First-principles data

formula & symmetry & case & method & E_strain [meV atom⁻¹] & shear stress component [GPa] \\
\hline
RbCa2Cl5 & Immm & +1.2% shear strain between [010] and [100] & DFT-PBEsol & 0.090 & 0.092 \\